Calculated properties

With G₀W₀@r²SCAN, we obtain for orthorhombic CaHfO3 (space group Pnma) (start: r²SCAN) a least direct gap by G0W0 from r2SCAN of 6.88 eV and an excess of the least direct gap over the band gap by G0W0 from r2SCAN of 0.00 eV.

Calculations on ordered ZnTe0.125Se0.25S0.625 (space group #82) (start: r²SCAN) with G₀W₀@r²SCAN yield a least direct gap by G0W0 from r2SCAN of 3.05 eV and an excess of the least direct gap over the band gap by G0W0 from r2SCAN of 0.00 eV.